{"compound": "PdSeO3 (palladium selenite)", "space_group": "C2/m, No. 12", "system": "substitutional Cl on the O site (Cl_O), 4i Wyckoff site with reduced coordinates (0.11, 0, 0.87)", "method": "HSE06", "(1+/0) level relative to the valence band maximum [eV]": 1.24, "donor ionization energy (1+/0) [eV]": 0.95}
{"compound": "LiSbF6 (lithium hexafluoroantimonate)", "space_group": "R-3, No. 148", "system": "interstitial F (F_i)", "method": "r2SCAN with HSE06 band edges", "zero-phonon line energy E_ZPL for capture of an electron by the defect with charge 0 [eV]": 4.19, "reorganization energy for electron capture by the q = 0 defect [eV]": 2.46, "mean energy of the phonons coupled to electron capture by a center of charge 0 [meV]": 58, "classical electron capture barrier ΔE_b (initial charge 0) [eV]": 0.31, "vertical emission energy for radiative electron capture by the 0 state [eV]": 1.73, "emission FWHM at 300 K for electron capture in charge state 0 [eV]": 0.99}
{"compound": "Ga7InN8", "space_group": "Cm, No. 8", "system": "substitutional Sn on the In site (Sn_In), in equilibrium with the host's decomposition products", "method": "r2SCAN with HSE06 band edges", "ΔH_f (E_F = E_VBM + E_g/2) [eV]": -0.29}
{"compound": "cubic potassium hexabromostannate(110)", "system": "terminated by a half-occupied layer of Br over K2SnBr2", "method": "r2SCAN+rVV10", "mean in-plane tensile surface stress [N/m]": 0.0}
{"compound": "C2H8NNaO6P2", "space_group": "P-1, No. 2", "system": "vacancy on the H sublattice (V_H), 2i Wyckoff site with reduced coordinates (0.25, 0.92, 0.98)", "method": "DD-RSH-CAM", "(1+/1-) level relative to the valence band maximum [eV]": 3.68, "(1+/1-) level's depth below the conduction band minimum [eV]": 6.19}
{"compound": "HP3-silicon disulfide", "system": "S antisite on the Si site (S_Si)", "method": "r2SCAN with HSE06 band edges", "(2+/1+) level relative to the valence band maximum [eV]": 0.54, "(2+/1+) level's depth below the conduction band minimum [eV]": 3.66, "(1+/0) level relative to the valence band maximum [eV]": 1.24, "donor ionization energy (1+/0) [eV]": 2.96, "acceptor ionization energy (0/1-) [eV]": 2.32, "(0/1-) level's depth below the conduction band minimum [eV]": 1.88}
{"compound": "zinc-blende SiGe", "system": "C–vacancy defect pair (C_Si–V_Si), ordered alloy phase", "method": "HSE06", "remark": "C_Si–v_Si(0) can rearrange into a lower defect; C_Si–v_Si can rearrange into a lower defect", "(1+/0) level relative to the valence band maximum [eV]": 0.08, "donor ionization energy (1+/0) [eV]": 1.01, "acceptor ionization energy (0/1-) [eV]": 0.47, "(0/1-) level's depth below the conduction band minimum [eV]": 0.62}
{"compound": "FeScSi(001)", "space_group": "Pnma, No. 62", "system": "terminated by a half-occupied layer of Si over a half-occupied layer of Fe, a half-occupied layer of Fe, a half-occupied layer of Si and Sc", "method": "r2SCAN", "electron work function [eV]": 4.0}
{"compound": "BeHgS2", "space_group": "I-42d, No. 122", "system": "substitutional F on the S site (F_S)", "method": "HSE06", "(1+/1-) level relative to the valence band maximum [eV]": 1.72, "(1+/1-) level's depth below the conduction band minimum [eV]": 0.77}
{"compound": "MoN2", "space_group": "P-6m2", "system": "(10-10) surface, ending in 2 N over Mo", "method": "r2SCAN", "electron work function [eV]": 5.0}
{"compound": "4H-silicon carbide", "space_group": "P63mc, No. 186", "system": "substitutional Fe on the C site (Fe_C), Wyckoff site 2a, x = 0, y = 0, z = 0.19", "method": "r2SCAN with HSE06 band edges", "ZPL (h⁺ capture at q = 0) [eV]": 1.74, "lattice reorganization energy λ (h⁺ capture, initial q = 0) [eV]": 0.46, "⟨ħω⟩ (h⁺ capture, initial q = 0) [meV]": 73, "lower limit on the Huang–Rhys factor for hole capture by a center of charge 0": 6.3, "classical energy barrier for hole capture by multiphonon emission at charge 0 [eV]": 0.91, "PL peak position for radiative hole capture by the 0 charge state [eV]": 1.28}
{"compound": "TaCuRb2Se4", "space_group": "Fddd, No. 70", "system": "substitutional W on the Ta site (W_Ta)", "method": "r2SCAN+rVV10 with HSE06 band edges", "(1+/0) level relative to the valence band maximum [eV]": 1.51, "donor ionization energy (1+/0) [eV]": 1.40, "acceptor ionization energy (0/1-) [eV]": 2.52, "(0/1-) level's depth below the conduction band minimum [eV]": 0.38}
{"compound": "As2Se3 (arsenic triselenide)", "space_group": "Pnma, No. 62", "system": "(101) slab, terminated by Se over Se", "method": "r2SCAN+rVV10", "surface energy σ [J/m²]": 0.2}
{"compound": "Sm2O2CN2", "space_group": "P-3m1, No. 164", "system": "interstitial H atom (H_i), Δμ at the growth limit of lowest defect ΔH_f", "method": "r2SCAN with HSE06 band edges", "ΔH_f (E_F = E_VBM + E_g/2) [eV]": 1.70}
{"compound": "GaCd2AgS4", "space_group": "I-42m, No. 121", "system": "vacancy on the Ag sublattice (V_Ag), Δμ at the growth limit of lowest defect ΔH_f", "method": "r2SCAN with HSE06 band edges", "remark": "further charges may be stable", "ΔH_f (E_F = E_VBM + E_g/2) [eV]": 0.45}
{"compound": "SrZnO2 (strontium zinc oxide)", "space_group": "Pnma, No. 62", "system": "substitutional Li on the Zn site (Li_Zn)", "method": "DD-RSH-CAM", "remark": "further charges may be stable", "emission FWHM at 300 K for electron capture in charge state 0 [eV]": 0.71}
{"compound": "YBO2Te(100)", "space_group": "Cmc21, No. 36", "system": "terminated by YBO2Te over YBO2Te, from the bulk band edges", "method": "r2SCAN", "E_vac − E_VBM [eV]": 4.3}
{"compound": "CdHgTe2", "space_group": "P-4m2, No. 115", "system": "interstitial Cd (Cd_i)", "method": "r2SCAN+rVV10 with HSE06 band edges", "remark": "further charges may be stable", "(2+/1+) level relative to the valence band maximum [eV]": 0.71, "(2+/1+) level's depth below the conduction band minimum [eV]": 0.01, "(1+/0) level relative to the valence band maximum [eV]": 0.72, "donor ionization energy (1+/0) [eV]": 0.00}
{"compound": "HgMg3S4", "space_group": "Pmn21, No. 31", "method": "r2SCAN", "distance between the nearest magnesium and sulfur atoms [Å]": 2.44, "distance between the nearest mercury and sulfur atoms [Å]": 2.57}
{"compound": "3R-molybdenum disulfide", "space_group": "R3m, No. 160", "system": "interstitial S (S_i), Δμ at the growth limit of lowest defect ΔH_f", "method": "r2SCAN+rVV10 with HSE06 band edges", "defect formation energy ΔH_D,q (q = +2, E_F = E_V) [eV]": 3.93, "defect formation energy ΔH_D,q (q = +1, E_F = E_V) [eV]": 3.18, "defect formation energy ΔH_D,q (q = 0, E_F = E_V) [eV]": 3.07, "defect formation energy ΔH_D,q (q = -2, E_F = E_V) [eV]": 6.80}
{"compound": "KCa(NH2)3", "space_group": "P21/c", "system": "(010) surface, ending in H over KNH3", "method": "r2SCAN", "H surface-atom displacement along the outward normal, referenced to the slab center [Å]": -0.06}
{"compound": "C4H14Br4N2Pb(-111)", "space_group": "P-1, No. 2", "system": "terminated by Br over HBr, 4 H, H2Br, H, C, HBr, N and C2NH3, from the bulk band edges", "method": "HSE06", "E_vac − E_VBM [eV]": 6.3}
{"compound": "low-temperature Al11Mn4", "system": "neutral vacancy on the Mn sublattice (V_Mn), Wyckoff position 2i (0.32, 0.86, 0.6), Mn-rich limit", "method": "r2SCAN", "formation energy [eV]": 1.6}
{"compound": "Y5Ge3", "space_group": "P63/mcm, No. 193", "system": "dilute limit of P doping", "method": "r2SCAN", "remark": "it replaces Ge; with a chemical potential of -2.47 eV for the replaced atom", "solution enthalpy referenced to the pure solute element [eV]": -3.34}